First-principles data

Calculations on Ag2CuIn [P4/mmm] with GGA-PBEsol yield a ΔH_f of 0.01 eV/atom.
Calculations on C6H6INO [P21] with HSE06+D3(BJ) yield a ΔH_f of -0.15 eV/atom.
Calculations on NiPdZn10 [Imm2] with HSE (remark: doubtful: it includes the strain energy of another functional's geometry) yield a ΔH_f of -0.20 eV/atom.
Calculations on Sc2AuTl [P4/mmm] with HSE yield a ΔH_f of -0.60 eV/atom.
With r²SCAN, we obtain for RbBe4As3 [P4/mmm] a ΔH_f of -0.36 eV/atom.
Calculations on Ti2FeIr2CuGa2 [I222] with r²SCAN (remark: doubtful: it includes the strain energy of another functional's geometry) yield a ΔH_f of -0.57 eV/atom.
Calculations on YInAl2O6 [Cm] with SevenNet-0 (machine-learned potential) yield a ΔH_f of -2.67 eV/atom.
With TM, we obtain for Sc2FeAl4Sn2 [I4/mmm] a ΔH_f of -0.47 eV/atom.
With PET-OMAD-S+D3(BJ) (machine-learned potential), we obtain for Y2S2Se [Immm] a ΔH_f of -2.13 eV/atom.
Calculations on Rh2In3 [P-3m1] with RPA@r²SCAN yield a ΔH_f of -0.42 eV/atom.
With RPA@r²SCAN, we obtain for Li3BiO4 [I-42m] (remark: doubtful: it includes the strain energy of another functional's geometry) a ΔH_f of -1.66 eV/atom.
Calculations on MoTiGaC [P-3m1] with r²SCAN+rVV10 yield a ΔH_f of -0.56 eV/atom.
With PET-MAD-S 1.6 (machine-learned potential), we obtain for Nb2PdTe4 [C2/m] a ΔH_f of -0.52 eV/atom.
With GGA-PBEsol, we obtain for Na2InBS4 [I-4] a ΔH_f of -0.81 eV/atom.
With PET-OMat-S (machine-learned potential), we obtain for ScMnGe [Pnma] a ΔH_f of -0.57 eV/atom.
Calculations on RuCuAl4 [C2/m] with GGA-PBEsol yield a ΔH_f of -0.36 eV/atom.
With DFT-LDA, we obtain for Ag2SnPbTe4 [Fmm2] (remark: doubtful: it includes the strain energy of another functional's geometry) a ΔH_f of -0.04 eV/atom.
With SevenNet-l3i5 (machine-learned potential), we obtain for Nb5Ta4Co [P4/mmm] a ΔH_f of -0.03 eV/atom.
Calculations on ZnTiN2 (zinc titanium nitride) [I-42d] with MACE-MPA-0 (machine-learned potential) yield a ΔH_f of -0.90 eV/atom.
Calculations on CoPtTi2Si4 [Pm] with r²SCAN+rVV10 (remark: doubtful: it includes the strain energy of another functional's geometry) yield a ΔH_f of -0.49 eV/atom.
Calculations on IrGeTe4 [P2/m] with rVV10 yield a ΔH_f of -0.13 eV/atom.
With r²SCAN, we obtain for HfZr2TiO8 [I4/mmm] a ΔH_f of -3.58 eV/atom.
With GGA-PBEsol, we obtain for Pb3ZrNb2O9 [Cm] a ΔH_f of -2.25 eV/atom.
With optB88-vdW, we obtain for BaTl2Se2O8 [R-3m] (remark: doubtful: it includes the strain energy of another functional's geometry) a ΔH_f of -1.38 eV/atom.